Calculated properties

[DFT (r2SCAN)] monoclinic Ta3LiO8 [C2/c], at T = 300 K: 50% thermal conductivity accumulation frequency = 53 cm^-1, 90% thermal conductivity accumulation frequency = 165 cm^-1
[DFT (r2SCAN)] cubic BeZn3S4 [P-43m] (remark: signs depend on the cell's orientation): r41 Pockels coefficient = -1.21 pm/V